First-principles data

- Cu in Fm-3m, free-standing 1.57 nm diameter [110] nanowire, 43 atoms per repeat, 300 K, current along the wire: r2SCAN (remark: not checked against measurements) conductance in the ballistic limit (Fermi energy shifted by -0.2 eV) 27.1 G₀, conductance in the ballistic limit (Fermi energy shifted by -0.1 eV) 27.6 G₀, conductance in the ballistic limit (Fermi energy shifted by +0.1 eV) 28.9 G₀, conductance in the ballistic limit (Fermi energy shifted by +0.2 eV) 28.5 G₀